Simulation summary

[DFT-r2SCAN] AuCu3Pd2 (Cmmm, orthorhombic): bare Drude plasma energy = 6.01 eV, minimum unscreened plasma energy over polarizations = 5.86 eV, plasmonic figure of merit −ε′/ε″ at 633 nm = 0.57, solar absorptivity of the opaque material = 34 %, light transmittance τv of a 10 nm layer = 27 %, width of the hyperbolic region = 0.00 eV